Simulation summary

Task: estimate the DFT-PBEsol result for Sr-substituted polar orthorhombic ZrO₂ with Sr on 3.12% of cation sites and 1.56% of the O sites vacant to compensate it ((111)-oriented film at +2% biaxial strain, single Zr₃₁SrO₆₃ special quasirandom structure, lowest unconstrained polarization-switching path found for 32 formula units) (remark: not checked against measurements).
Answer: switching barrier E_b 24.3 meV per formula unit

Task: estimate the DFT-r2SCAN result for polar orthorhombic (Pca21) Hf₀.₅Zr₀.₅O₂ (ε = +1% (biaxial), (111) film, Hf₁₆Zr₁₆O₆₄ SQS supercell, uniform P reversal, spacer and polar layers trading places) (remark: not checked against measurements; another path to the same state is lower).
Answer: switching barrier E_b 61.2 meV per formula unit

Task: estimate the DFT (LDA) result for Pca2₁ HfO₂ with Al on 6.25% and Ta on 6.25% of the cation sites (unstressed, one Hf₂₈Al₂Ta₂O₆₄ SQS, +P to −P along the lowest unconstrained path located, 32 f.u. switched) (remark: not checked against measurements).
Answer: switching barrier E_b 42.2 meV per formula unit

Q: What does HSE06 on r2SCAN+rVV10 geometries give for wurtzite-type ZnO with magnesium substituted on 16.7% of the cation sites ((0001)-oriented film at 0% biaxial strain, single Zn₄₀Mg₈O₄₈ special quasirandom structure, lowest unconstrained polarization-switching path found for 48 formula units) (remark: not checked against measurements)?
A: The switching barrier E_b is 54.5 meV per formula unit.

Q: What does DFT-r2SCAN give for wurtzite AlN with Lu on 16.7% of the cation sites (stress-free, one quasi-random Al40Lu8N48 cell, uniform polarization reversal through the layered hexagonal structure) (remark: not checked against measurements)?
A: The switching barrier E_b is 213.4 meV per formula unit, the energy offset of the reversed-polarization state from the starting state, without dopant migration is 2.9 meV per formula unit and the c-axis spontaneous polarization, half the polarization change on switching is 121.7 μC/cm².

Task: estimate the DFT-PBEsol result for wurtzite GaN with B on 6.25% of the cation sites (stress-free, one quasi-random Ga45B3N48 cell, lowest unconstrained path found for polarization reversal in 48 formula units) (remark: not checked against measurements).
Answer: switching barrier E_b 112.7 meV per formula unit

Q: What does DFT (LDA) give for wurtzite Al₀.₆₇Sc₀.₃₃N with Mg on 6.25% of the cation sites and compensating vacancies on 2.08% of the N sites (zero stress, single Al₂₉Sc₁₆Mg₃N₄₇ SQS, homogeneous polarization switching via the nonpolar h-BN-like phase) (remark: not checked against measurements)?
A: The switching barrier E_b is 44.5 meV per formula unit and the energy offset of the reversed-polarization state from the starting state, without dopant migration is 17.8 meV per formula unit.

Q: What does r2SCAN+rVV10 give for polar orthorhombic (Pca21) Hf0.25Zr0.75O2 with Ge on 6.25% of the cation sites (stress-free, one quasi-random Zr23Hf7Ge2O64 cell, uniform polarization reversal with oxygen crossing the cation planes, through Pbcm) (remark: not checked against measurements)?
A: The switching barrier E_b is 150.7 meV per formula unit, the energy offset of the reversed-polarization state from the starting state, without dopant migration is 0.2 meV per formula unit and the c-axis spontaneous polarization, half the polarization change on switching is 77.2 μC/cm².

Q: What does DFT-PBEsol give for Mg-substituted polar orthorhombic ZrO₂ with Mg on 3.12% of cation sites and 1.56% of the O sites vacant to compensate it (no applied stress, one quasirandom Zr₃₁MgO₆₃ supercell, single-domain homogeneous reversal, Pbcm-mediated, O crossing from one side of the cation planes to the other) (remark: not checked against measurements)?
A: The switching barrier E_b is 129.3 meV per formula unit, the energy offset of the reversed-polarization state from the starting state, without dopant migration is 0.0 meV per formula unit and the c-axis spontaneous polarization, half the polarization change on switching is 65.4 μC/cm².

Task: estimate the DFT-PBEsol result for Mg-substituted polar orthorhombic HfO₂ with Mg on 3.12% of cation sites and 1.56% of the O sites vacant to compensate it ((001)-oriented film at -2% biaxial strain, single Hf₃₁MgO₆₃ special quasirandom structure, lowest unconstrained polarization-switching path found for 32 formula units) (remark: not checked against measurements; the path passes a structure below both polar states).
Answer: switching barrier E_b 28.3 meV per formula unit

Q: What does DFT (LDA) give for Ca-substituted polar orthorhombic Hf₀.₅Zr₀.₅O₂ with Ca on 3.12% of cation sites and 1.56% of the O sites vacant to compensate it (uniform switching through the tetragonal structure, (111) film, ε_biax = -3%, one quasirandom Zr₁₆Hf₁₅CaO₆₃ cell) (remark: not checked against measurements)?
A: The switching barrier E_b is 32.0 meV per formula unit, the energy offset of the reversed-polarization state from the starting state, without dopant migration is 26.1 meV per formula unit and the c-axis spontaneous polarization, half the polarization change on switching is 52.5 μC/cm².

Q: What does DFT-r2SCAN give for polar orthorhombic (space group No. 29) Hf₀.₅Zr₀.₅O₂ co-substituted with Al (6.25% of cation sites) and Sc (6.25% of cation sites) plus compensating O-site vacancies (3.12% of O sites) (no applied stress, one quasirandom Hf₁₄Zr₁₄Al₂Sc₂O₆₂ supercell, single-domain homogeneous reversal, Pbcm-mediated, O crossing from one side of the cation planes to the other) (remark: not checked against measurements; a more distorted form of the stress-free polar phase is lower)?
A: The switching barrier E_b is 145.4 meV per formula unit, the energy offset of the reversed-polarization state from the starting state, without dopant migration is 14.0 meV per formula unit and the c-axis spontaneous polarization, half the polarization change on switching is 75.3 μC/cm².

Q: What does HSE06 on r2SCAN+rVV10 geometries give for polar orthorhombic (Pca21) Hf0.5Zr0.5O2 with Al on 6.25% of the cation sites and Ta on 6.25% of the cation sites (stress-free, one quasi-random Hf14Zr14Al2Ta2O64 cell, uniform polarization reversal through the tetragonal structure) (remark: not checked against measurements; the tetragonal structure is distorted)?
A: The switching barrier E_b is 34.2 meV per formula unit.

Q: What does HSE06 on r2SCAN+rVV10 geometries give for polar orthorhombic (Pca21) ZrO2 with Mg on 3.12% of the cation sites and compensating vacancies on 1.56% of the O sites ((111) film at +1% biaxial strain, one quasi-random Zr31MgO63 cell, uniform polarization reversal with oxygen crossing the cation planes, through Pbcm) (remark: not checked against measurements)?
A: The switching barrier E_b is 161.8 meV per formula unit.

Task: estimate the DFT-r2SCAN result for wurtzite-type AlN with boron substituted on 8.33% of the cation sites ((0001) layer under equibiaxial strain of +2%, one Al₄₄B₄N₄₈ special quasi-random cell, domain-wall-free polarity inversion through the h-BN-like layered structure) (remark: not checked against measurements).
Answer: switching barrier E_b 289.7 meV per formula unit and energy offset of the reversed-polarization state from the starting state, without dopant migration 0.0 meV per formula unit

Q: What does DFT-r2SCAN give for wurtzite-type GaN with yttrium substituted on 8.33% of the cation sites ((0001) layer under equibiaxial strain of 0%, one Ga₄₄Y₄N₄₈ special quasi-random cell, domain-wall-free polarity inversion through the h-BN-like layered structure) (remark: not checked against measurements)?
A: The switching barrier E_b is 499.2 meV per formula unit and the energy offset of the reversed-polarization state from the starting state, without dopant migration is 0.4 meV per formula unit.

Q: What does HSE06 on r2SCAN+rVV10 geometries give for polar orthorhombic (Pca21) HfO2 with Y on 6.25% of the cation sites and compensating vacancies on 1.56% of the O sites, with the dopants filling adjacent cation planes in turn, normal to the polar phase's b axis (stress-free, Hf30Y2O63 cell, uniform polarization reversal with oxygen crossing the cation planes, through Pbcm) (remark: not checked against measurements)?
A: The switching barrier E_b is 196.2 meV per formula unit.

Task: estimate the HSE06 on r2SCAN+rVV10 geometries result for Y-substituted polar orthorhombic Hf₀.₅Zr₀.₅O₂ with Y on 6.25% of cation sites and 1.56% of the O sites vacant to compensate it (ε = -2% (biaxial), (001) film, Hf₁₅Zr₁₅Y₂O₆₃ SQS supercell, uniform P reversal, spacer and polar layers trading places) (remark: not checked against measurements).
Answer: switching barrier E_b 48.3 meV per formula unit

Q: What does DFT-r2SCAN give for polar orthorhombic (space group No. 29) Hf₀.₅Zr₀.₅O₂ co-substituted with Y (3.12% of cation sites) and Gd (3.12% of cation sites) plus compensating O-site vacancies (1.56% of O sites) (zero external stress, single Hf₁₅Zr₁₅YGdO₆₃ SQS cell, concerted ferroelectric switching via tetragonal geometry) (remark: not checked against measurements)?
A: The switching barrier E_b is 49.9 meV per formula unit, the energy offset of the reversed-polarization state from the starting state, without dopant migration is 19.1 meV per formula unit and the c-axis spontaneous polarization, half the polarization change on switching is 47.0 μC/cm².

Q: What does DFT-r2SCAN give for polar orthorhombic (Pca21) HfO2 with Ce on 6.25% of the cation sites (stress-free, one quasi-random Hf30Ce2O64 cell, uniform polarization reversal with the polar and spacer layers swapping roles) (remark: not checked against measurements; another path to the same state is lower)?
A: The switching barrier E_b is 57.2 meV per formula unit.

Task: estimate the r2SCAN+rVV10 result for wurtzite Al0.67Sc0.33N with La on 8.33% of the cation sites ((0001) film at +1% biaxial strain, one quasi-random Al28Sc16La4N48 cell, uniform polarization reversal through the layered hexagonal structure) (remark: not checked against measurements).
Answer: switching barrier E_b 247.4 meV per formula unit, energy offset of the reversed-polarization state from the starting state, without dopant migration 11.1 meV per formula unit and c-axis spontaneous polarization, half the polarization change on switching 98.2 μC/cm²

Q: What does DFT (LDA) give for wurtzite-type GaN with erbium substituted on 33.3% of the cation sites (unstressed, one Ga₃₂Er₁₆N₄₈ SQS, +P to −P along the lowest unconstrained path located, 48 f.u. switched) (remark: not checked against measurements)?
A: The switching barrier E_b is 66.9 meV per formula unit.

Task: estimate the DFT-r2SCAN result for wurtzite GaN with Be on 6.25% of the cation sites and compensating vacancies on 2.08% of the N sites (zero stress, single Ga₄₅Be₃N₄₇ SQS, homogeneous polarization switching via the nonpolar h-BN-like phase) (remark: not checked against measurements).
Answer: switching barrier E_b 452.9 meV per formula unit, energy offset of the reversed-polarization state from the starting state, without dopant migration 19.9 meV per formula unit and c-axis spontaneous polarization, half the polarization change on switching 132.5 μC/cm²

Task: estimate the DFT (LDA) result for wurtzite Al₀.₆₇Sc₀.₃₃N with Mg on 4.17% of the cation sites and O on 4.17% of the anion sites (unstressed, one Al₃₀Sc₁₆Mg₂N₄₆O₂ SQS, +P to −P along the lowest unconstrained path located, 48 f.u. switched) (remark: not checked against measurements).
Answer: switching barrier E_b 24.0 meV per formula unit